Calculated properties

organosilicate glass (SiCOH) with CH2 as a quarter of its bridges (modelled as Si32C16O48H32), reaction Si-C + HF → Si-F + H-C of one molecule with one Si-C bond, at one 1.87 Å bond picked for a low product, with the attacked Si bonded to 2 O and 2 C, and the leaving C to 2 H and 2 Si at angles of 107°, 111° and 116° to the bond | r²SCAN+rVV10 (remark: barely checked against measurements; the glass is a bond-switching model; probably about 0.2 eV too low, to judge by coupled cluster on molecules) | transition-state energy (relative to the free gas and the empty glass): 1.22 eV | activation barrier (from the molecule's lowest state beside the bond): 1.75 eV
thermal ALD of RuAl on Al-terminated RuAl(100) from Ru(chd)(CO)3, then AlCl3, then H2, doses: 10 Pa for 2 s then 100 Pa for 10 s then 100 Pa for 10 s, with 5 s purges, chd: 1,3-cyclohexadiene | a mean-field microkinetic model on optB88-vdW//rev-vdW-DF2 (worse than guessing on published processes) (remark: this model missed its lab check; growth from the precursor alone may be false; the model has no sink for the precursor's carbon, so any that stays limits growth; no growth of RuAl, with solid C favoured; that may be false, as this functional puts deposition too far uphill) | net Al growth per cycle (100 °C): 0.00 atoms/nm² | net Ru growth per cycle (100 °C): 0.00 atoms/nm² | net Al growth per cycle (200 °C): 0.00 atoms/nm² | net Ru growth per cycle (200 °C): 0.00 atoms/nm²
Ti-alloyed polar Pca2₁ HfO2 with Ti on 6.25% of cation sites, (111)-oriented film, ε = 0% (biaxial), one Hf30Ti2O64 special quasirandom structure, monodomain, x1 along the long cell axis, x3 along P referenced to fluorite | r²SCAN+rVV10 | clamped-ion piezoelectric constant e33: 0.64 C/m² | internal-strain part of the piezoelectric constant e33: -2.23 C/m² | clamped-ion elastic constant C33: 456 GPa
Pt(111) without adsorbates, one impact of a neutral 14.3 eV Xe atom, at peak projectile force in an impact at 45° to the surface normal on a slab at 0 K, incoming line at perpendicular distances of 0.92 and 1.05 Å from two uppermost Pt atoms | r²SCAN+rVV10 on r²SCAN geometries (remark: not checked against measurements; one trajectory, not a mean) | potential energy (relative to the slab at rest and the projectile far away): 6.47 eV